First-principles data

At the vdW-DF-cx level, scandium indium nitride (ScIn2N3) (Cc, monoclinic) shows a mean electron effective mass of 0.27 electron masses.
At the DFT-PBE level, Ag6NbVO8 (C2) shows a mean electron effective mass of 1.54 electron masses.